Simulation summary

r²SCAN+rVV10//rev-vdW-DF2 predicts that the dissociation of adsorbed Si2H6 into adsorbed SiH3SiH2 and H on the Si-terminated C54-TiSi2(111) surface precovered with 10.3 CH3/nm² (cell cross-section 1.36 nm^2) (remark: the same calculation in rev-vdW-DF2 missed its lab check on clean surfaces' barriers; the surface itself rearranges; the layer rearranges into a lower form than its reference; an adsorbed state may be short-lived; the layer has a lower arrangement that the search missed; counts from the reactant's rearranged layer; may include a further rebuilding of the surface; the barrier may be too low, as DFT didn't follow the whole path) has an activation barrier relative to the adsorbed reactant of 2.52 eV.

optB88-vdW//rev-vdW-DF2 gives SiHCl3* → SiCl3* + H* on Co/Si-terminated CoSi(100) with 1.3 iPr-amd per nm² (1.56 nm² cell, iPr-amd: N,N'-diisopropylacetamidinate) (remark: the same calculation in rev-vdW-DF2 missed its lab check on clean surfaces' barriers) an activation barrier relative to the adsorbed reactant of 0.53 eV.

RPBE//rev-vdW-DF2 predicts that the reaction TaF* → Ta* + F* on Si-terminated TaSi2(10-12) precovered with 2.6 SiCl per nm² (cell cross-section 1.53 nm^2) has an activation barrier relative to the adsorbed reactant of 1.69 eV, an activation barrier for the back reaction starting from separately adsorbed products of 0.28 eV and a change in apparent activation energy relative to the clean surface, both measured from the gas phase of -0.01 eV.

rev-vdW-DF2 predicts that CHNH2(ads) → CNH2(ads) + H(ads) on tetragonal MoSi2(110) (Mo/Si termination) (remark: this method missed its lab check) has an activation barrier relative to the adsorbed reactant of 0.46 eV.

optB88-vdW//rev-vdW-DF2 gives the reaction Rh(C2H4)2(acac)* → Rh(CH3C(O)CHC(CH2)O)(C2H4)2* + H* on Rh(111) precovered with 7.6 CO per nm² (1.57 nm² cell, acac: acetylacetonate) (remark: the same calculation in rev-vdW-DF2 missed its lab check on clean surfaces' barriers) an activation barrier relative to the adsorbed reactant of 0.70 eV and a change in apparent activation energy relative to the clean surface, both measured from the gas phase of 0.79 eV.

RPBE//rev-vdW-DF2 predicts that the reaction C2* → 2 C* on Al/Cu-terminated η2-CuAl(001) (axes b < c < a) (remark: the surface itself rearranges) has an activation barrier relative to the adsorbed reactant of 2.62 eV.

r²SCAN+rVV10//rev-vdW-DF2 gives the reaction Al(acac)Cl* → Al(acac)* + Cl* on Al/Cu-terminated θ-CuAl2(101) (acac: acetylacetonate) (remark: the same calculation in rev-vdW-DF2 missed its lab check; the top lies below the separated reactants or products) an activation barrier relative to the adsorbed reactant of 0.50 eV.

optB88-vdW//rev-vdW-DF2 predicts that the reaction AlH(CH3)2* → AlH(CH3)* + CH3* on Al/Co-terminated CoAl(110) precovered with 6.6 CH3 per nm² (0.91 nm² cell) (remark: the same calculation in rev-vdW-DF2 missed its lab check on clean surfaces' barriers; the layer rearranges into a higher form than its reference, and a lower one may exist; the saddle has no imaginary mode on a rigid slab) has an activation barrier relative to the adsorbed reactant of 1.22 eV and an activation barrier for the back reaction starting from separately adsorbed products of 0.95 eV.

RPBE//rev-vdW-DF2 gives the dissociation of adsorbed Ru(OH) into adsorbed Ru and adsorbed OH on the mixed Al/Ru-terminated RuAl(110) surface an activation barrier relative to the adsorbed reactant of 0.75 eV.

rev-vdW-DF2 gives splitting of Ru(CO)4* into Ru(CO)3* and CO* on the (0001) face of ruthenium with preadsorbed hydrogen at 9.8 × 10¹⁴ cm⁻² (cell cross-section 1.02 nm^2) (remark: this method missed its lab check on clean surfaces' barriers; a ligand is bound by another atom than usual; it may split as it lands) an activation barrier relative to the adsorbed reactant of 0.16 eV.

optB88-vdW//rev-vdW-DF2 gives the reaction HCO* → CH* + O* on Si-terminated Mo3Si(110) precovered with 11.1 C per nm² (1.35 nm² cell) (remark: the same calculation in rev-vdW-DF2 missed its lab check on clean surfaces' barriers; the surface itself rearranges; the layer rearranges into a lower form than its reference; the layer has a lower arrangement that the search missed; counts from the reactant's rearranged layer; may include a further rebuilding of the surface) an activation barrier relative to the adsorbed reactant of 0.92 eV.

rev-vdW-DF2 predicts that Si2Cl6* → 2 SiCl3* over Si-terminated NiSi2(111) bearing 5.2 CO per nm² (cell cross-section 1.15 nm^2) (remark: this method missed its lab check on clean surfaces' barriers; only an estimate, as no saddle converged) has an activation barrier relative to the adsorbed reactant of 1.10 eV and an energy of the activated complex relative to the reactant in the gas phase of 0.48 eV.

rev-vdW-DF2 gives H2(ads) → 2 H(ads) on Al/Ir-terminated IrAl(110), H precoverage 11.7 nm⁻² (cell cross-section 1.02 nm^2) (remark: this method missed its lab check on clean surfaces' barriers) an activation barrier relative to the adsorbed reactant of 1.00 eV, an activation barrier for the back reaction starting from separately adsorbed products of 1.89 eV and an energy of the activated complex relative to the reactant in the gas phase of 0.94 eV.

RPBE//rev-vdW-DF2 gives the reaction AlHCl2* → AlHCl* + Cl* on Al-terminated D023-ZrAl3(110) an activation barrier relative to the adsorbed reactant of 0.25 eV and an energy of the activated complex relative to the reactant in the gas phase of -1.24 eV.

RPBE//rev-vdW-DF2 predicts that the surface reaction H2O_ads → OH_ads + H_ads on Mo(110) with 5.3 × 10¹⁴ cm⁻² of preadsorbed Cl (cell cross-section 1.12 nm^2) has an activation barrier relative to the adsorbed reactant of 0.90 eV, an activation barrier for the back reaction starting from separately adsorbed products of 1.76 eV and a change in apparent activation energy relative to the clean surface, both measured from the gas phase of 0.56 eV.

optB88-vdW//rev-vdW-DF2 predicts that CH3CHI* dissociation to CH2CHI* + H* at the (111) surface of platinum (remark: the same calculation in rev-vdW-DF2 missed its lab check) has an activation barrier relative to the adsorbed reactant of 1.02 eV.